Q: What does HSE06 give for a 2D sheet of WMoSe₃Te [C2/m] (2-layer slab)?
A: The electron affinity is 3.52 eV.

Q: What does PBE give for the CdSb₂(100) surface [Pna2₁] (5.7-Å-thick slab)?
A: The electron affinity is 3.50 eV.

Task: estimate the HSE06 result for a 2D sheet of Bi₂Se₃.
Answer: electron affinity 4.88 eV

Q: What does LDA give for the Mg₂SnSiN₄(100) surface [I4̄] (4.7-Å-thick slab)?
A: The electron affinity is 4.15 eV.

Task: estimate the HSE06 result for a (110) slab of ZnSe (about 12 Å thick, with tellurium in place of the outermost selenium).
Answer: electron affinity 3.40 eV

Q: What does PBEsol give for the α-GeTe(112̄0) surface [R3m] (4.2-Å-thick slab)?
A: The electron affinity is 4.08 eV.
Experimentally, GeTe (R3m) has an electron affinity of 4.2 eV (2e+20 carriers per cm³, from Al-Al2O3-GeTe junction, tunnelling).

Task: estimate the r2SCAN+D3(BJ) result for a 2D sheet of In₂SeS [Pm] (2-layer slab).
Answer: electron affinity 4.43 eV

Task: estimate the PBE result for the corundum-type In₂O₃(0001) surface [R3̄c] (4.9-Å-thick slab).
Answer: electron affinity 4.48 eV
Experimentally, In2O3 (Ia-3) has an electron affinity of 4.5 eV.

Q: What does r2SCAN give for the (0001) surface of SnO2 [P3121] (8.5 Å film)?
A: The electron affinity is 5.34 eV.
In experiments on SnO2 (P42/mnm), the electron affinity is 4.8 eV.

Task: estimate the LDA result for a 2D sheet of PTeAsSe₂ [Cm] (2-layer slab) (remark: doubtful).
Answer: electron affinity 4.65 eV

Task: estimate the LDA result for a 2D sheet of Ge₂PBr [Pmn2₁] (1L).
Answer: electron affinity 4.58 eV

Q: What does PBE give for the Mg₂ZnO₃(001) surface [I4/mmm] (6.3-Å-thick slab)?
A: The electron affinity is 2.38 eV.